Calculated properties

At the DD-PBE0 on HSE06 geometries level, a pair made of a Si substitutional on Hf and a Ta substitutional on Hf (Si(Hf)–Ta(Hf)) in HfO₂ in Pca2₁, No. 29 (charge -2, spin 1/2, about C1 symmetry, nucleus: Hf with 7 O at 2.01 to 2.38 Å, 3.36 Å from the atom with the most spin) (remark: the electron may be partly the host's own) shows a net spin within the atom's Voronoi cell of 0.005 electrons.

At the PBEsol level, the band of the rock of CH3 bonded to N (mixed with the antisymmetric N-C stretch of CH3 bonded to N; the 3rd highest in wavenumber of 4 such; one mode per cell) at the reacting site after the step Ta(NMe2)5 → Ta(NMe2)4* + NMe2* on uncovered (0001) face of ruthenium (1.0 nm² cell) (remark: not checked against measurements; another conformer than in r2SCAN+rVV10; the product may have lower forms) shows an absolute IR intensity A per cell (E-field perpendicular to the surface) of 0.0 km/mol.

At the rev-vdW-DF2//r2SCAN+rVV10 level, the reaction Li* + F* + CH3SH(g) → Li(SCH3)* + HF(g) at a top Li atom (originally bonded to 5 F) on LiF(100) (1.18 nm² cell) (remark: not checked against measurements) shows an energy of reaction for ligand uptake of 1.58 eV.

At the LAK on r2SCAN geometries level, an In atom (bonded to 5 O; 3.82 Å from the defect) at an O vacancy holding one H (charge -1; as H on metal; the missing O was bonded to 3 In; nearest metals In at 2.0 Å, In at 2.1 Å, In at 2.3 Å, In at 3.1 Å and In at 3.3 Å) in amorphous multicomponent oxide with In, Ga and Zn cations in a mole ratio of 4:1:1 (remark: such values missed their lab check, which had only other elements; a learned potential made the glass; metals trap two of the electrons, and in HSE06 such forms are almost never as stable as charge +1; includes a lasting rearrangement of the glass) shows a nuclear quadrupole interaction constant C_Q(¹¹⁵In) of 335 MHz.

At the G0W0@ωB97X-D3(BJ)//ωB97X-D3(BJ) level, gaseous ZnMe(Me-amd) (name: (N,N'-dimethylacetamidinato)(methyl)zinc) shows an electron binding energy of occupied level 1, numbered downward from the highest with degenerate levels taken together of 7.8 eV.

At the r2SCAN+rVV10 level, O₃ adsorbed on α-cristobalite SiO₂(101) with 4.9 OCH₃ per nm² (coverage 0.61 per nm², reacted: split into CH2O (with CH2 from the surface, unbound) and O2 (unbound), 1 O-O bond opened) (remark: not checked against measurements; other products may be lower) shows an energy of reactive adsorption from the gas phase, negative for exothermic adsorption of -3.53 eV.

At the r2SCAN+rVV10 level, a single W adatom at a close-packed step of Nb(110) (remark: the adatom is metastable, as it's lower once it enters or rearranges the surface; the program warned about an electronic state; the slab's magnetism may be an artefact) shows an adsorption energy difference between the foot of the step and the terrace (step minus terrace, negative if the step is favored) of -1.292 eV.

According to r2SCAN, Si3Ge (P-4m2) with Cd on 6.25% of the Ge sites (7.5×10²⁰ cm⁻³) (ordered alloy, periodic array of neutral dopants, at the undoped r2SCAN lattice) (remark: not checked against measurements) has an average linear lattice strain if the cell were allowed to relax of 0.194 %, a c-axis strain ε_c for an unconstrained cell of 0.652 %, an eigenstrain perpendicular to the c axis of -0.035 %, a solute lattice expansion coefficient (linear strain per solute number density) of 2.58 Å3 and a theoretical strain-induced band-gap shift (dopant lattice strain only) of -0.022 eV.

At the r2SCAN+rVV10 level, a 6-atom Re cluster on monolayer MoS2 (lowest form found, unreacted with the surface) (remark: this method missed its lab check; rests on an intact structure that is metastable against reacting with the surface) shows a fragmentation energy into adsorbed clusters of 3 and 3 atoms of 5.90 eV.

At the HSE06 + transition-state theory with r2SCAN prefactors level, amorphous tin zinc oxide (Sn:Zn = 1:2 in atomic ratio) with interstitial hydrogen (mean over samples) (remark: a learned potential made the glass; the activation energy is too high, to judge by measurements on In-Ga-Zn oxides) shows a lg(D / cm² s⁻¹) at 100 °C, Fermi level at E_C, with trapping at charge -1 of -16.6, a lg(D / cm² s⁻¹) at 200 °C, Fermi level at E_C, with trapping at charge -1 of -13.4, a lg(D / cm² s⁻¹) at 300 °C, Fermi level at E_C, with trapping at charge -1 of -11.4 and a lg(D / cm² s⁻¹) at 400 °C, Fermi level at E_C, with trapping at charge -1 of -9.9.

According to PBEsol at r2SCAN's lattice, a pair made of a Si substitutional on Zr and a Ta substitutional on Zr (Si(Zr)–Ta(Zr)) in m-ZrO₂ (charge -1, C1 symmetry) has an interatomic distance d_Si–O from the defect Si, averaged over 3 adjacent O atoms of 1.779 Å.

According to harmonic transition-state theory on optB88-vdW//rev-vdW-DF2, the reaction SiCl4* → SiCl3* + Cl* on Si-terminated NbSi2(10-12) precovered with 9.1 Cl per nm² (1.53 nm² cell) (remark: the same calculation in rev-vdW-DF2 missed its lab check on clean surfaces' barriers; the layer has a lower arrangement that the search missed; the barrier may be too high, as the path starts above the reactants' lowest state; the surface itself rearranges; counts from the reactant's rearranged layer; the top may be too high, as its layer is in a higher form than the reactant's; the search may have missed a lower arrangement of the layer; may include a further rebuilding of the surface; the barrier may be too low, as DFT didn't follow the whole path; may be too fast, as any rise to the separated fragments isn't counted) has a decadic logarithm of the reactive sticking coefficient at 300 °C in the absence of blocking by the layer of -17.3.

At the PBE0-D3(BJ)/SMD//B3LYP-D4 level, the aqueous cleavage of the Si-O bond of Si(OH)-O at a corner of the cube Si8O12, whose other corners bear H (a cluster model of SiO2) by HF with H3O⁺ (3 further explicit waters, etchant at 1 mol/L, its parts already together, associative path) (remark: this method missed its lab check; the change with temperature is unreliable) shows a log10 k (Eyring, per bond, k in s⁻¹, 80 °C, 1 M preassociated etchant) of -0.4.

According to optB88-vdW on rev-vdW-DF2 geometries, an ordered monolayer of the thiol C11H22S (R-SH → RS* + H*, R = undec-10-enyl, H* on a surface anion) on unpassivated (110) face of rutile-structured TiO₂ (2.61 molecules per nm², 1 per cell) (remark: not checked against measurements; sensitive to the slab's thickness; protons moved, so the layer isn't quite the equation's product) has a grafting energy per molecule from the vapour onto the ungrafted surface (favourable when negative) of -2.19 eV.

At the HSE06 on r2SCAN geometries level, a Zn atom (neighbours O at 1.94 and 1.95 Å; H at 1.75 Å; nearest metal Zn at 2.67 Å; 1.56 Å from the defect) at an O vacancy holding one H (charge -1; as H on metal; the missing O was bonded to 1 In and 2 Zn; nearest metals Zn at 1.6 Å, Zn at 1.8 Å, In at 1.8 Å, In at 2.8 Å and Zn at 2.8 Å) in amorphous multicomponent oxide with In, Ga and Zn cations in a mole ratio of 1:1:4 (remark: such values missed their lab check; a learned potential made the glass; metals trap two of the electrons, and in HSE06 such forms are almost never as stable as charge +1) shows a zinc-67 quadrupolar coupling C_Q of 24.6 MHz and an EFG tensor asymmetry of 0.41.

At the HSE06+D3(BJ)//r2SCAN+rVV10 level, an individual Ga adatom on the (2×1) reconstruction of Si(100) with all dimer atoms singly H-terminated (remark: the same calculation in r2SCAN+rVV10 missed its lab check on metal adatoms; D3's coefficients switch near this geometry) shows an adatom adsorption energy, E_ads = E(slab+atom) − E(slab) − E(atom) of -1.192 eV.